DFT results

1. c-BN, Be-C pair (Be_B–C_N), charge -1, spin 1/2, about C3v symmetry, nucleus: C with 3 B at 1.55 Å and 1 Be at 1.82 Å, part of the defect and with the most spin: HSE06 smallest-magnitude principal value of the ¹³C hyperfine tensor -22.7 MHz, A(¹³C) principal value (second largest in magnitude) -22.7 MHz, ¹³C hyperfine principal value A_zz (largest in magnitude) 164 MHz, core-polarization contribution to the ¹³C isotropic hyperfine coupling constant -69.9 MHz
2. 4H-SiC (P63mc), Mg on Si's site next to Sc on Si's site, 4H polytype, charge 0, spin 3/2, on the hexagonal site of Si and the quasi-cubic site of Si, about Cs symmetry, nucleus: C with 3 Si at 1.88 to 1.89 Å and 1 Mg at 2.12 Å, 3.55 Å from the atom with the most spin: HSE06 (remark: the ground state is unsure) smallest-magnitude principal value of the ¹³C hyperfine tensor -0.37 MHz, A(¹³C) principal value (second largest in magnitude) -0.99 MHz, ¹³C hyperfine principal value A_zz (largest in magnitude) 44.5 MHz, core-polarization contribution to the ¹³C isotropic hyperfine coupling constant -18.2 MHz
3. HfZrO₄ (hafnium zirconium oxide) (Pc, monoclinic), C-W pair (C_O–W_Hf), polar orthorhombic phase, Hf and Zr in alternate (001) planes, charge -1, spin 1/2, on the O site with 1 Hf and 2 Zr at a mean 2.11 Å, about C1 symmetry, nucleus: C with 1 W at 1.79 Å and 2 Zr at 2.15 to 2.22 Å, part of the defect, 1.79 Å from the atom with the most spin: HSE06 smallest-magnitude principal value of the ¹³C hyperfine tensor -4.16 MHz, A(¹³C) principal value (second largest in magnitude) -14.8 MHz, ¹³C hyperfine principal value A_zz (largest in magnitude) -22.1 MHz, core-polarization contribution to the ¹³C isotropic hyperfine coupling constant 10.2 MHz
4. C (Fd-3m), Co on C's site, charge 0, spin 1/2, about C2v symmetry, nucleus: C with 4 C at 1.54 to 1.55 Å, 2.99 Å from the atom with the most spin, mean of 4 alike: HSE06 smallest-magnitude principal value of the ¹³C hyperfine tensor 3.62 MHz, A(¹³C) principal value (second largest in magnitude) 4.25 MHz, ¹³C hyperfine principal value A_zz (largest in magnitude) 6.40 MHz, core-polarization contribution to the ¹³C isotropic hyperfine coupling constant -0.37 MHz